Relaxed structures from a DFT study of Sc on Si's site at the Si core of the basal 30° Shockley partial in SiC (P63mc)

They can include metastable forms and reference structures, such as a clean host or a free molecule. Learned potentials proposed many of the starting structures, and made any amorphous part.

The defect in the dipole's cell (C448ScSi447, net moment 1 μB), relaxed in r2SCAN:
896
Lattice="19.1785 -20.1684 -0.681 18.2296 20.1684 0.7312 0 0 12.3107" pbc="T T T"
Si 11.868 0.266 0.046
Si 20.806 -2.201 0.131
C 15.394 -0.329 0.087
C 17.274 -17.956 0.195
Si 20.837 -17.333 0.197
C 20.888 -15.442 0.249
C 20.89 -5.354 0.236
Si 19.099 -4.729 0.225
C 19.042 -2.834 0.156
C 24.38 -2.797 0.192
Si 15.488 -2.218 0.192
Si 26.155 -2.157 0.154
C 15.554 -15.432 0.289
Si 19.115 -14.809 0.261
C 19.141 -12.913 0.291
C 24.502 -12.927 0.311
Si 15.586 -12.286 0.327
Si 20.925 -12.29 0.29
C 15.592 -10.402 0.325
C 20.93 -10.399 0.299
Si 17.369 -9.771 0.301
Si 22.712 -9.764 0.318
C 17.36 -7.879 0.281
C 22.701 -7.863 0.309
Si 15.581 -7.26 0.297
Si 20.915 -7.245 0.278
C 15.559 -5.375 0.27
C 26.262 -5.315 0.348
Si 13.78 -4.755 0.311
Si 24.459 -4.697 0.27
C 13.739 -2.862 0.275
Si 10.25 -2.318 0.337
C 13.806 -12.899 0.368
C 10.257 -10.39 0.43
C 26.287 -10.403 0.379
Si 12.037 -9.773 0.377
Si 28.071 -9.763 0.444
C 12.033 -7.892 0.357
Si 10.253 -7.285 0.418
Si 26.276 -7.217 0.384
C 10.249 -5.413 0.422
C 28.063 -7.849 0.47
Si 8.48 -4.784 0.496
C 8.487 -2.906 0.536
C 31.695 -5.363 0.597
Si 29.932 -4.685 0.576
Si 8.668 0.249 0.592
C 3.225 -2.845 0.667
Si 5.001 -2.221 0.651
Si 31.8 -2.199 0.732
C 5.076 -0.327 0.749
C 30.097 -2.856 0.791
Si 3.328 0.312 0.778
Si 35.427 0.321 0.841
C 31.895 -0.29 0.855
Si 30.164 0.38 0.921
C 3.427 2.203 0.874
Si 7.051 2.788 0.938
C 8.848 2.115 0.989
Si 33.744 2.847 0.966
C 7.091 4.685 0.995
Si 5.304 5.338 0.963
Si 7.112 7.861 1.037
C 30.221 2.274 1.053
Si 10.698 5.298 1.121
Si 32.022 5.38 1.075
C 10.69 7.212 1.121
Si 28.493 2.979 1.156
C 28.49 4.831 1.172
Si 26.709 5.425 1.246
C 26.708 7.3 1.236
Si 12.472 7.855 1.204
Si 28.488 7.907 1.177
C 12.465 9.756 1.213
Si 24.927 10.4 1.23
C 24.93 12.28 1.225
Si 12.479 12.921 1.246
C 24.994 2.257 1.326
C 12.497 4.684 1.258
C 23.181 4.755 1.326
Si 16.077 5.35 1.328
Si 21.402 5.374 1.345
C 16.053 7.245 1.284
C 21.384 7.265 1.311
Si 17.828 7.876 1.305
Si 23.153 7.899 1.287
C 17.82 9.764 1.293
C 23.15 9.777 1.268
Si 14.251 10.389 1.261
Si 19.598 10.399 1.294
C 14.259 12.286 1.282
C 19.607 12.292 1.301
Si 17.831 12.915 1.309
Si 23.16 12.909 1.271
C 17.86 14.804 1.341
C 23.177 14.791 1.302
Si 16.088 15.438 1.34
Si 21.413 15.431 1.338
Si 25.07 0.36 1.447
C 14.34 2.19 1.422
C 19.705 2.216 1.431
Si 12.524 2.787 1.354
Si 17.916 2.838 1.428
Si 23.218 2.868 1.378
C 17.865 4.726 1.36
C 16.145 17.335 1.404
Si 17.931 17.963 1.419
C 23.341 -0.294 1.532
Si 19.804 0.321 1.536
C 18.008 19.859 1.497
C 18.057 -0.321 1.575
Si 14.45 0.299 1.6
C 19.934 -17.959 1.722
Si 18.17 -17.328 1.742
C 16.388 -2.846 1.731
C 21.71 -2.822 1.696
Si 18.143 -2.21 1.684
Si 23.476 -2.182 1.69
C 12.662 -0.351 1.694
C 18.217 -15.439 1.796
Si 16.449 -14.804 1.828
Si 21.793 -14.815 1.797
C 21.818 -12.917 1.827
Si 18.252 -12.29 1.835
Si 23.606 -12.295 1.848
C 18.258 -10.402 1.838
Si 20.037 -9.768 1.835
C 14.693 -7.88 1.846
C 20.027 -7.873 1.819
Si 18.245 -7.253 1.813
C 18.22 -5.365 1.777
C 23.57 -5.337 1.811
Si 16.437 -4.739 1.79
Si 21.773 -4.719 1.77
C 27.225 -2.725 1.771
Si 12.826 -2.233 1.807
C 16.471 -12.911 1.857
Si 12.926 -12.272 1.918
C 12.927 -10.396 1.908
C 23.607 -10.399 1.864
Si 14.702 -9.77 1.867
Si 25.391 -9.763 1.908
C 25.381 -7.854 1.913
Si 12.912 -7.265 1.883
Si 23.592 -7.233 1.853
C 12.893 -5.379 1.866
Si 11.113 -4.758 1.944
Si 27.194 -4.664 1.879
Si 9.364 -9.774 1.977
C 9.363 -7.899 1.963
Si 7.59 -7.276 2.023
Si 28.964 -7.226 2.03
C 7.599 -5.401 2.046
C 11.066 -2.832 1.951
C 28.974 -5.329 2.05
Si 5.84 -4.75 2.106
Si 7.667 -2.259 2.118
Si 32.597 -4.716 2.162
C 5.879 -2.856 2.164
Si 2.353 -2.209 2.217
Si 29.098 -2.167 2.157
C 7.828 -0.367 2.195
C 32.693 -2.821 2.259
Si 34.463 -2.2 2.284
C 2.424 -0.314 2.295
Si 0.671 0.319 2.319
Si 6.027 0.287 2.277
C 34.535 -0.302 2.374
Si 32.777 0.334 2.409
Si 27.63 0.55 2.415
C 6.127 2.175 2.444
Si 4.345 2.82 2.43
C 29.265 -0.279 2.455
C 32.855 2.226 2.506
C 4.395 4.713 2.486
Si 9.781 2.728 2.619
Si 31.108 2.88 2.58
C 9.792 4.646 2.624
C 31.132 4.764 2.626
Si 8.001 5.31 2.558
C 8.008 7.221 2.581
Si 9.793 7.851 2.649
C 27.615 2.367 2.717
Si 29.375 5.423 2.702
C 29.377 7.298 2.709
C 9.787 9.756 2.674
Si 11.57 10.394 2.743
Si 25.846 2.924 2.834
C 25.827 4.793 2.805
Si 13.395 5.33 2.799
Si 24.052 5.4 2.849
C 13.376 7.232 2.759
C 24.043 7.283 2.824
Si 15.154 7.867 2.811
Si 20.493 7.885 2.848
Si 25.817 7.905 2.781
C 15.146 9.758 2.807
C 20.487 9.77 2.831
C 25.816 9.778 2.761
Si 16.927 10.394 2.83
Si 22.263 10.403 2.812
C 11.57 12.3 2.77
C 16.936 12.29 2.843
C 22.27 12.29 2.813
Si 15.157 12.915 2.831
Si 20.498 12.915 2.841
C 11.607 2.136 2.896
C 22.354 2.232 2.936
C 15.191 4.714 2.868
C 20.527 4.737 2.896
Si 18.744 5.362 2.891
C 18.721 7.255 2.851
C 15.19 14.806 2.865
C 20.522 14.801 2.872
Si 18.755 15.436 2.89
C 18.804 17.33 2.948
C 26.054 -0.251 3.002
C 17.036 2.207 2.976
Si 15.238 2.825 2.95
Si 20.573 2.849 2.956
C 15.401 -0.334 3.131
C 20.698 -0.31 3.095
Si 17.147 0.311 3.088
Si 22.444 0.338 3.051
C 19.04 -2.833 3.238
C 24.446 -2.788 3.247
Si 20.803 -2.2 3.212
C 17.276 -17.955 3.275
Si 20.839 -17.333 3.273
C 20.889 -15.442 3.327
Si 19.116 -14.809 3.339
C 15.559 -5.376 3.344
C 20.887 -5.355 3.315
Si 19.098 -4.729 3.305
Si 24.475 -4.694 3.342
C 13.739 -2.867 3.332
Si 15.487 -2.222 3.257
Si 26.244 -2.134 3.253
Si 11.791 0.256 3.295
C 15.556 -15.431 3.369
C 13.808 -12.899 3.447
C 19.141 -12.914 3.368
C 24.499 -12.925 3.389
Si 15.587 -12.286 3.404
Si 20.925 -12.291 3.367
C 15.592 -10.402 3.4
C 20.93 -10.4 3.376
Si 17.368 -9.772 3.378
Si 22.712 -9.766 3.396
C 12.033 -7.892 3.434
C 17.359 -7.879 3.357
C 22.7 -7.865 3.387
Si 15.581 -7.261 3.374
Si 20.913 -7.246 3.356
C 26.28 -5.3 3.417
Si 13.78 -4.757 3.383
C 10.256 -10.389 3.508
C 26.287 -10.407 3.456
Si 12.037 -9.773 3.454
Si 28.07 -9.77 3.524
C 28.064 -7.86 3.548
Si 10.253 -7.286 3.487
Si 26.282 -7.215 3.458
C 10.248 -5.416 3.492
Si 8.477 -4.79 3.585
Si 29.894 -4.695 3.62
C 8.475 -2.917 3.647
Si 10.229 -2.316 3.598
C 31.676 -5.345 3.672
C 3.227 -2.844 3.739
C 29.943 -2.794 3.721
Si 5.003 -2.221 3.72
Si 31.765 -2.19 3.781
C 5.086 -0.327 3.793
Si 3.333 0.312 3.835
Si 8.595 0.263 3.841
C 31.864 -0.289 3.936
Si 35.431 0.323 3.922
C 3.43 2.202 3.949
Si 30.115 0.366 4.01
Si 7.037 2.803 4.022
Si 33.747 2.849 4.046
Si 5.3 5.343 4.042
C 8.813 2.139 4.085
C 30.211 2.25 4.12
C 7.083 4.695 4.074
Si 7.111 7.859 4.115
C 10.219 -0.506 4.16
Si 28.485 2.934 4.239
Si 10.7 5.298 4.195
Si 32.024 5.382 4.155
C 10.691 7.212 4.197
C 12.503 4.689 4.329
C 28.487 4.803 4.253
Si 26.712 5.417 4.325
C 26.71 7.295 4.314
Si 12.473 7.854 4.281
Si 28.487 7.908 4.255
C 12.465 9.753 4.292
C 23.151 9.776 4.345
Si 14.249 10.391 4.338
Si 24.927 10.401 4.307
C 24.931 12.281 4.301
Si 12.473 12.927 4.323
Si 23.161 12.909 4.347
C 24.998 2.261 4.398
Si 12.537 2.797 4.425
C 17.863 4.725 4.438
C 23.182 4.754 4.403
Si 16.075 5.349 4.406
Si 21.403 5.374 4.422
C 16.052 7.245 4.362
C 21.385 7.265 4.389
Si 17.827 7.876 4.383
Si 23.154 7.898 4.364
C 17.819 9.765 4.371
Si 19.598 10.399 4.372
C 14.255 12.292 4.359
C 19.607 12.291 4.379
Si 17.831 12.915 4.387
C 17.861 14.803 4.42
C 23.178 14.792 4.375
Si 16.091 15.438 4.42
Si 21.414 15.431 4.414
Si 25.11 0.372 4.508
C 14.357 2.192 4.495
C 19.701 2.216 4.509
Si 17.912 2.836 4.506
Si 23.22 2.868 4.452
C 16.159 17.333 4.491
Si 17.938 17.963 4.503
C 23.366 -0.29 4.594
Si 19.792 0.321 4.615
C 18.011 19.86 4.58
C 18.037 -0.319 4.654
Si 14.535 0.298 4.662
C 19.938 -17.959 4.8
Si 18.173 -17.329 4.821
Si 21.778 -4.719 4.843
C 16.375 -2.842 4.809
C 21.728 -2.82 4.762
Si 18.133 -2.209 4.761
Si 23.503 -2.181 4.752
C 12.847 -0.366 4.75
C 18.219 -15.439 4.874
Si 16.45 -14.804 4.906
Si 21.79 -14.812 4.876
C 16.471 -12.91 4.935
C 21.817 -12.915 4.905
Si 18.252 -12.29 4.913
Si 23.606 -12.296 4.926
C 18.257 -10.402 4.916
C 23.608 -10.399 4.941
Si 14.707 -9.776 4.945
Si 20.036 -9.77 4.912
C 14.704 -7.893 4.923
C 20.024 -7.874 4.896
Si 18.242 -7.253 4.89
Si 23.593 -7.234 4.927
C 12.926 -5.418 4.944
C 18.215 -5.365 4.854
C 23.576 -5.338 4.88
Si 16.431 -4.737 4.868
C 27.194 -2.732 4.877
Si 12.871 -2.26 4.881
Si 12.925 -12.271 4.995
C 12.927 -10.395 4.986
Si 25.392 -9.763 4.984
C 9.366 -7.891 5.042
C 25.383 -7.852 4.985
Si 12.929 -7.285 4.961
Si 11.153 -4.837 5.018
Si 27.186 -4.665 4.966
C 11.166 -3.008 5.02
Si 9.366 -9.77 5.056
Si 7.589 -7.277 5.103
Si 28.963 -7.228 5.105
C 7.592 -5.405 5.126
C 28.971 -5.324 5.12
Si 5.831 -4.756 5.185
Si 32.586 -4.721 5.237
C 5.846 -2.87 5.244
Si 7.604 -2.251 5.199
Si 29.025 -2.155 5.219
C 32.648 -2.826 5.311
Si 2.364 -2.209 5.296
Si 34.446 -2.203 5.349
C 7.616 -0.357 5.296
C 2.444 -0.313 5.372
C 34.53 -0.305 5.445
Si 0.681 0.318 5.397
Si 5.931 0.303 5.369
C 29.165 -0.26 5.514
Si 32.776 0.331 5.479
C 6.103 2.189 5.525
Si 4.335 2.831 5.51
C 32.852 2.222 5.581
C 4.389 4.72 5.565
Si 8.003 5.31 5.634
Si 9.8 2.741 5.686
Si 31.104 2.867 5.651
C 9.798 4.653 5.701
C 31.129 4.754 5.699
C 8.008 7.22 5.659
Si 9.793 7.848 5.727
C 27.592 2.364 5.792
Si 29.375 5.421 5.772
C 13.374 7.229 5.838
C 29.377 7.296 5.783
C 9.787 9.753 5.752
C 25.817 9.779 5.839
Si 11.569 10.393 5.82
C 11.569 12.301 5.847
C 10.245 -0.515 5.899
Si 25.832 2.928 5.911
C 15.189 4.713 5.948
C 25.823 4.795 5.884
Si 13.393 5.327 5.88
Si 24.05 5.401 5.927
C 18.722 7.255 5.928
C 24.043 7.284 5.902
Si 15.153 7.866 5.888
Si 20.494 7.885 5.925
Si 25.818 7.905 5.858
C 15.144 9.759 5.884
C 20.488 9.77 5.909
Si 16.926 10.394 5.907
Si 22.263 10.403 5.889
C 16.934 12.291 5.921
C 22.272 12.291 5.89
Si 15.155 12.916 5.908
Si 20.499 12.915 5.918
C 15.184 14.808 5.941
C 20.525 14.801 5.949
C 11.638 2.155 5.955
C 22.357 2.23 6.01
Si 15.234 2.824 6.031
Si 20.575 2.848 6.032
C 20.528 4.736 5.973
Si 18.745 5.361 5.968
Si 18.758 15.436 5.968
C 18.814 17.331 6.028
C 25.965 -0.284 6.072
Si 22.45 0.336 6.116
Si 27.604 0.549 6.091
C 17.034 2.207 6.058
C 15.393 -0.33 6.242
C 20.702 -0.312 6.163
Si 11.868 0.266 6.202
Si 17.142 0.312 6.186
C 19.039 -2.834 6.306
C 24.422 -2.801 6.326
Si 15.486 -2.219 6.347
Si 20.802 -2.202 6.278
Si 26.207 -2.158 6.344
C 17.274 -17.956 6.35
Si 20.838 -17.332 6.353
C 15.555 -15.433 6.445
C 20.889 -15.442 6.405
Si 19.116 -14.809 6.417
C 19.141 -12.913 6.446
Si 20.925 -12.291 6.445
C 17.359 -7.879 6.437
Si 20.913 -7.247 6.431
C 15.559 -5.375 6.425
C 20.887 -5.356 6.387
Si 19.097 -4.73 6.378
Si 24.465 -4.703 6.419
C 13.738 -2.862 6.431
C 13.807 -12.9 6.523
C 24.501 -12.929 6.467
Si 15.587 -12.286 6.482
C 15.592 -10.402 6.481
C 20.929 -10.4 6.454
C 26.286 -10.409 6.532
Si 12.036 -9.773 6.533
Si 17.368 -9.772 6.456
Si 22.711 -9.766 6.472
C 12.032 -7.892 6.512
C 22.699 -7.866 6.461
Si 15.58 -7.26 6.453
Si 26.279 -7.22 6.534
C 26.271 -5.308 6.493
Si 13.779 -4.755 6.466
Si 10.25 -2.318 6.493
C 10.257 -10.391 6.585
Si 28.069 -9.772 6.6
C 28.062 -7.863 6.623
Si 10.253 -7.285 6.574
C 10.249 -5.413 6.577
Si 8.48 -4.784 6.652
Si 29.891 -4.701 6.69
C 8.488 -2.906 6.691
C 29.932 -2.801 6.732
Si 8.668 0.248 6.747
C 31.674 -5.348 6.751
C 3.227 -2.845 6.824
Si 5.003 -2.221 6.807
Si 31.757 -2.2 6.852
C 5.077 -0.327 6.905
Si 3.329 0.313 6.934
C 31.877 -0.299 6.999
Si 35.426 0.321 6.997
C 3.428 2.203 7.03
Si 30.145 0.344 7.078
C 8.849 2.115 7.144
Si 7.051 2.788 7.093
Si 33.745 2.846 7.123
Si 5.304 5.337 7.119
C 30.205 2.242 7.191
C 7.091 4.684 7.15
Si 32.022 5.38 7.23
Si 7.111 7.858 7.192
Si 28.487 2.966 7.313
C 28.489 4.82 7.327
Si 10.698 5.298 7.276
C 10.69 7.212 7.277
Si 28.488 7.906 7.332
C 12.498 4.684 7.413
Si 26.71 5.42 7.403
C 16.053 7.246 7.438
C 26.709 7.296 7.391
Si 12.472 7.854 7.36
Si 23.153 7.897 7.442
C 12.465 9.753 7.369
C 17.82 9.765 7.448
C 23.151 9.776 7.423
Si 14.249 10.391 7.416
Si 19.598 10.399 7.449
Si 24.927 10.4 7.385
C 14.254 12.291 7.437
C 24.93 12.28 7.38
Si 12.472 12.925 7.403
Si 23.161 12.909 7.427
C 24.993 2.253 7.479
Si 12.524 2.787 7.509
Si 23.217 2.866 7.531
C 17.865 4.726 7.515
C 23.181 4.753 7.481
Si 16.076 5.35 7.483
Si 21.402 5.374 7.5
C 21.384 7.264 7.467
Si 17.828 7.877 7.46
C 19.607 12.292 7.456
Si 17.83 12.915 7.464
C 17.86 14.804 7.495
C 23.178 14.791 7.457
Si 16.088 15.438 7.495
Si 21.414 15.431 7.494
Si 25.06 0.355 7.603
C 14.34 2.19 7.578
C 19.705 2.216 7.585
Si 17.916 2.837 7.583
C 16.151 17.334 7.556
Si 17.934 17.963 7.573
C 18.057 -0.322 7.729
C 23.333 -0.299 7.679
Si 19.804 0.32 7.69
C 18.008 19.86 7.653
C 21.7 -2.826 7.832
Si 18.143 -2.211 7.837
Si 23.464 -2.191 7.821
C 12.662 -0.351 7.849
Si 14.451 0.299 7.756
C 19.934 -17.959 7.878
Si 18.17 -17.329 7.898
C 18.22 -5.365 7.931
Si 16.437 -4.739 7.945
Si 21.769 -4.722 7.918
C 16.388 -2.846 7.885
C 18.217 -15.439 7.951
Si 16.449 -14.804 7.983
Si 21.793 -14.816 7.953
C 16.471 -12.912 8.012
C 21.818 -12.918 7.982
Si 18.252 -12.29 7.99
Si 23.605 -12.296 8.003
C 18.258 -10.402 7.994
C 23.606 -10.401 8.018
Si 14.702 -9.77 8.023
Si 20.037 -9.769 7.99
C 14.693 -7.88 8.001
C 20.027 -7.873 7.974
Si 12.912 -7.265 8.039
Si 18.245 -7.253 7.968
Si 23.591 -7.238 8.003
C 12.893 -5.379 8.022
C 23.566 -5.344 7.954
Si 27.181 -4.673 8.042
C 27.182 -2.737 7.951
Si 12.826 -2.233 7.963
Si 12.925 -12.273 8.072
C 12.927 -10.397 8.063
Si 9.364 -9.774 8.132
Si 25.39 -9.767 8.06
C 9.363 -7.899 8.118
C 25.379 -7.862 8.059
Si 11.113 -4.758 8.099
C 11.066 -2.832 8.106
Si 7.59 -7.276 8.179
Si 28.961 -7.231 8.179
C 7.6 -5.401 8.201
C 28.965 -5.337 8.187
Si 5.841 -4.75 8.262
Si 32.589 -4.722 8.317
C 5.88 -2.856 8.32
Si 7.667 -2.259 8.273
Si 29.052 -2.195 8.28
C 32.667 -2.825 8.376
Si 2.354 -2.209 8.373
Si 34.449 -2.203 8.419
C 7.829 -0.367 8.351
Si 6.028 0.287 8.433
C 2.424 -0.314 8.45
C 34.527 -0.305 8.523
Si 0.671 0.319 8.474
C 29.246 -0.302 8.615
Si 32.766 0.326 8.564
Si 27.614 0.531 8.579
C 6.127 2.175 8.6
Si 4.346 2.82 8.586
C 4.395 4.713 8.642
C 32.849 2.22 8.656
Si 31.102 2.87 8.727
Si 8.001 5.309 8.713
C 8.008 7.221 8.737
Si 9.781 2.728 8.774
C 9.792 4.646 8.78
C 31.129 4.757 8.772
Si 9.792 7.851 8.806
C 9.786 9.755 8.831
C 27.61 2.352 8.872
Si 29.374 5.419 8.856
C 13.375 7.232 8.915
C 29.376 7.295 8.862
Si 25.817 7.904 8.936
C 25.816 9.777 8.916
Si 11.569 10.393 8.898
C 11.569 12.298 8.925
Si 25.842 2.92 8.99
C 15.191 4.714 9.023
C 25.827 4.79 8.96
Si 13.395 5.33 8.954
Si 18.744 5.361 9.046
Si 24.052 5.398 9.005
C 18.721 7.255 9.006
C 24.043 7.282 8.979
Si 15.154 7.866 8.965
Si 20.493 7.885 9.003
C 15.145 9.758 8.961
C 20.487 9.77 8.986
Si 16.927 10.394 8.985
Si 22.263 10.403 8.966
C 16.936 12.29 8.998
C 22.27 12.29 8.968
Si 15.156 12.914 8.986
Si 20.498 12.915 8.996
C 15.186 14.805 9.017
C 20.522 14.801 9.027
Si 18.754 15.436 9.044
C 11.607 2.136 9.051
C 17.037 2.206 9.131
C 22.355 2.229 9.09
Si 15.238 2.825 9.105
Si 20.574 2.848 9.11
C 20.527 4.736 9.051
C 18.804 17.33 9.103
C 20.697 -0.312 9.249
C 26.03 -0.263 9.153
Si 17.148 0.311 9.244
Si 22.443 0.334 9.204
C 15.402 -0.334 9.286
C 17.273 -17.956 9.428
Si 20.838 -17.333 9.428
C 19.039 -2.834 9.39
C 24.372 -2.797 9.369
Si 15.488 -2.222 9.412
Si 20.802 -2.202 9.361
Si 26.153 -2.166 9.402
C 15.555 -15.433 9.521
C 20.889 -15.443 9.482
Si 19.115 -14.809 9.494
C 19.141 -12.914 9.524
C 24.499 -12.924 9.544
Si 20.925 -12.291 9.523
C 20.93 -10.399 9.532
Si 17.369 -9.772 9.533
C 17.36 -7.879 9.513
C 22.701 -7.865 9.542
Si 15.581 -7.261 9.53
Si 20.914 -7.246 9.511
C 15.56 -5.376 9.5
C 20.888 -5.355 9.468
Si 13.781 -4.757 9.539
Si 19.098 -4.73 9.459
Si 24.457 -4.698 9.487
C 13.74 -2.867 9.487
Si 11.791 0.256 9.45
C 13.807 -12.9 9.6
Si 15.587 -12.286 9.558
C 15.592 -10.403 9.555
C 26.287 -10.404 9.611
Si 12.037 -9.773 9.609
Si 22.712 -9.766 9.551
C 12.033 -7.892 9.589
Si 10.253 -7.286 9.642
Si 26.275 -7.227 9.605
C 10.248 -5.416 9.648
C 26.256 -5.334 9.552
C 10.256 -10.389 9.663
Si 28.071 -9.765 9.681
C 28.064 -7.851 9.706
Si 8.477 -4.79 9.741
Si 29.912 -4.71 9.741
C 30.027 -2.881 9.681
C 31.688 -5.369 9.829
C 8.475 -2.917 9.802
Si 10.229 -2.316 9.753
C 3.225 -2.844 9.894
Si 5.003 -2.221 9.876
Si 31.752 -2.206 9.915
C 5.085 -0.327 9.948
Si 3.332 0.312 9.991
Si 8.595 0.263 9.997
C 31.858 -0.297 10.088
Si 35.427 0.32 10.074
C 3.43 2.202 10.104
Si 30.112 0.366 10.189
C 8.813 2.139 10.241
Si 7.037 2.803 10.178
Si 33.743 2.846 10.199
C 7.083 4.695 10.23
Si 5.3 5.343 10.197
C 10.219 -0.506 10.315
C 30.213 2.259 10.263
Si 32.022 5.379 10.306
Si 7.111 7.86 10.27
Si 28.482 2.931 10.397
C 28.485 4.803 10.405
Si 10.7 5.298 10.351
C 10.691 7.212 10.353
Si 12.473 7.855 10.438
Si 28.487 7.908 10.409
C 12.465 9.755 10.448
C 12.503 4.689 10.484
Si 26.711 5.418 10.48
C 16.052 7.244 10.517
C 21.384 7.265 10.544
C 26.709 7.295 10.469
Si 17.828 7.876 10.538
Si 23.153 7.898 10.519
C 17.82 9.764 10.526
C 23.15 9.777 10.5
Si 14.251 10.388 10.494
Si 19.598 10.399 10.527
Si 24.927 10.401 10.462
C 14.259 12.285 10.515
C 19.607 12.291 10.534
C 24.931 12.282 10.456
Si 12.478 12.918 10.48
Si 17.831 12.915 10.542
Si 23.16 12.909 10.502
C 23.177 14.792 10.53
C 14.357 2.192 10.65
C 24.996 2.264 10.555
Si 12.537 2.797 10.58
Si 23.219 2.867 10.608
C 17.864 4.725 10.593
C 23.181 4.754 10.559
Si 16.075 5.349 10.561
Si 21.402 5.374 10.577
C 17.86 14.804 10.573
Si 16.088 15.437 10.573
Si 21.414 15.431 10.569
C 16.145 17.333 10.634
Si 25.107 0.374 10.665
C 19.702 2.215 10.664
Si 17.913 2.835 10.662
Si 17.93 17.963 10.652
C 18.008 19.859 10.732
C 18.039 -0.32 10.81
C 23.362 -0.291 10.75
Si 14.536 0.298 10.818
Si 19.794 0.319 10.771
C 21.713 -2.821 10.919
Si 18.137 -2.209 10.917
Si 23.482 -2.184 10.903
C 12.847 -0.366 10.906
C 19.936 -17.96 10.955
Si 18.171 -17.33 10.975
C 18.217 -15.439 11.028
Si 21.79 -14.812 11.031
Si 18.243 -7.253 11.046
C 18.217 -5.364 11.01
C 23.572 -5.336 11.037
Si 16.432 -4.737 11.024
Si 21.775 -4.718 10.999
C 16.378 -2.842 10.965
C 26.912 -2.822 10.959
Si 12.872 -2.26 11.036
Si 16.449 -14.804 11.06
C 16.471 -12.911 11.09
C 21.817 -12.915 11.06
Si 12.925 -12.272 11.149
Si 18.252 -12.289 11.068
Si 23.606 -12.295 11.082
C 12.928 -10.395 11.141
C 18.258 -10.401 11.071
C 23.607 -10.399 11.098
Si 14.707 -9.776 11.1
Si 20.037 -9.768 11.068
Si 25.391 -9.762 11.141
C 14.704 -7.893 11.079
C 20.026 -7.872 11.052
C 25.382 -7.854 11.142
Si 12.929 -7.285 11.116
Si 23.594 -7.233 11.083
C 12.927 -5.418 11.099
Si 27.117 -4.668 11.1
Si 9.366 -9.77 11.211
C 9.365 -7.891 11.197
Si 11.153 -4.837 11.173
C 11.167 -3.008 11.176
Si 7.589 -7.277 11.258
Si 28.96 -7.195 11.265
C 7.591 -5.405 11.282
C 28.963 -5.266 11.279
Si 5.83 -4.756 11.34
Si 32.59 -4.726 11.392
C 5.846 -2.87 11.399
Si 7.603 -2.251 11.355
Sc 28.946 -2.249 11.408
C 32.649 -2.828 11.462
Si 2.36 -2.209 11.45
Si 34.441 -2.205 11.5
C 7.616 -0.357 11.451
C 2.442 -0.313 11.526
Si 5.931 0.303 11.524
C 34.532 -0.306 11.599
Si 0.679 0.317 11.551
Si 32.776 0.326 11.634
C 29.206 -0.121 11.729
C 6.102 2.189 11.68
C 32.851 2.222 11.733
Si 4.335 2.832 11.665
C 4.389 4.721 11.72
Si 9.8 2.741 11.842
Si 31.103 2.873 11.805
Si 8.003 5.311 11.79
C 8.008 7.222 11.815
C 9.797 4.653 11.856
C 31.13 4.76 11.852
Si 29.374 5.423 11.925
C 29.377 7.298 11.937
Si 9.793 7.851 11.883
C 9.786 9.756 11.909
C 27.581 2.388 11.952
C 25.818 4.804 12.039
Si 13.393 5.327 12.035
C 13.374 7.229 11.993
Si 15.154 7.865 12.044
Si 25.817 7.906 12.013
C 15.146 9.756 12.039
C 25.817 9.78 11.994
Si 11.566 10.398 11.976
Si 22.263 10.403 12.044
C 11.565 12.308 12.004
C 22.271 12.292 12.045
C 10.245 -0.515 12.055
C 11.638 2.155 12.111
Si 25.829 2.939 12.068
C 15.189 4.713 12.104
C 20.528 4.736 12.128
Si 18.745 5.361 12.124
Si 24.047 5.405 12.082
C 18.722 7.255 12.084
C 24.041 7.287 12.057
Si 20.493 7.885 12.081
C 20.488 9.77 12.064
Si 16.927 10.393 12.062
C 16.937 12.289 12.076
Si 15.157 12.914 12.064
Si 20.498 12.915 12.073
C 15.189 14.805 12.096
C 20.523 14.802 12.104
Si 18.755 15.436 12.122
C 25.968 -0.273 12.225
C 17.034 2.206 12.214
C 22.358 2.23 12.168
Si 15.234 2.824 12.186
Si 20.575 2.848 12.188
C 18.807 17.331 12.181
C 20.704 -0.311 12.323
Si 17.143 0.312 12.342
Si 22.453 0.335 12.275
Si 27.618 0.573 12.262
